Simulation summary

NiMn(OH)2Cl2 in P3m1, No. 156 by r²SCAN+U+rVV10 => electron effective mass mn* (density of states) 5.2 m₀, Nc at 300 K 3e+20 per cm³, E(next same-spin CB) − E(lowest CB) 0.00 eV, exchange splitting between the conduction band minima of the two spin channels 1.05 eV, hole effective mass 7.5 m₀, effective hole mass for density of states calculations 7.0 m₀
C13H16N2O6S in P1 by r²SCAN+rVV10 => electron effective mass mn* (density of states) 7.5 m₀, Nc at 300 K 5.2e+20 per cm³, energy of the next conduction band above the lowest one 0.11 eV, hole effective mass 39 m₀, effective hole mass for density of states calculations 14 m₀, effective density of states for holes at T = 300 K 1.3e+21 per cm³
Li2MgFeF6 in P1, No. 1 by r²SCAN+U => electron effective mass mn* (density of states) 33 m₀, Nc at 300 K 4.7e+21 per cm³, E(next same-spin CB) − E(lowest CB) 0.02 eV, exchange splitting between the conduction band minima of the two spin channels 0.27 eV, effective hole mass for density of states calculations 23 m₀, effective density of states for holes at T = 300 K 2.8e+21 per cm³
Na2(SH)Br in P21/m by DFT (r2SCAN) => electron effective mass mn* (density of states) 0.35 m₀, Nc at 300 K 5.2e+18 per cm³, energy of the next conduction band above the lowest one 1.34 eV, hole effective mass 1.9 m₀, effective hole mass for density of states calculations 3.5 m₀, effective density of states for holes at T = 300 K 1.7e+20 per cm³
Hg2SiF8 in C2/m, No. 12 by DFT (r2SCAN) => electron effective mass mn* (density of states) 0.52 m₀, Nc at 300 K 9.5e+18 per cm³, energy of the next conduction band above the lowest one 2.22 eV, hole effective mass 2.6 m₀, effective hole mass for density of states calculations 16 m₀, effective density of states for holes at T = 300 K 1.7e+21 per cm³
Rb3Pr2SmSe6 in C2/m, No. 12 by r²SCAN+rVV10 => electron effective mass mn* (density of states) 1.3 m₀, Nc at 300 K 3.8e+19 per cm³, energy of the next conduction band above the lowest one 0.32 eV, hole effective mass 0.78 m₀, effective hole mass for density of states calculations 1.5 m₀, effective density of states for holes at T = 300 K 4.4e+19 per cm³
ordered Sr3As1.5P0.5 in P21/c, No. 14 by r²SCAN+rVV10 => electron effective mass mn* (density of states) 0.20 m₀, Nc at 300 K 2.3e+18 per cm³, energy of the next conduction band above the lowest one 0.49 eV, hole effective mass 2.4 m₀, effective hole mass for density of states calculations 3.6 m₀, effective density of states for holes at T = 300 K 1.7e+20 per cm³
RbYCoCl6 in C2, No. 5 by r²SCAN+U+rVV10 => electron effective mass mn* (density of states) 13 m₀, Nc at 300 K 1.2e+21 per cm³, E(next same-spin CB) − E(lowest CB) 0.60 eV, exchange splitting between the conduction band minima of the two spin channels 1.58 eV, hole effective mass 9.3 m₀, effective hole mass for density of states calculations 6.7 m₀